{"compound": "LaRh2NiGa4", "space_group": "R-3m", "system": "(10-10) surface, 6.0 Å film", "method": "GGA-PBEsol", "E_surf [J/m2]": 1.65}